We ran r2SCAN+rVV10 shifted to the HSE06 gap on LiAuThTe3 (Cmcm) and found that its calculated energy difference ΔE (absorption onset minus band gap) is 0.45 eV, its photon energy hν at the 10 per micron onset of direct absorption is 2.15 eV, its coefficient of direct absorption for 589 nm light is 6.0 per μm and its ideal solar conversion efficiency of a 0.5 micron thick PV cell without phonon-assisted absorption is 22.8 %. We ran r²SCAN on SrPd2Ga4 (Pnma) and found that its strontium electric field gradient (Vzz) is 1.73 ×10²¹ V/m², its EFG asymmetry parameter η at the Sr site is 0.33, its magnitude of the Sr quadrupole coupling constant is 12.7 MHz and its highest Sr NQR frequency is 2.10 MHz. When Li4CePu3S8 (R-3m) is calculated with r²SCAN, the electron effective mass m* is 14.00 m_e. We ran r²SCAN on Pt2B (Fddd) and found that its mean Bader effective charge QB of Pt is -0.24 e and its mean Bader effective charge QB of B is 0.48 e.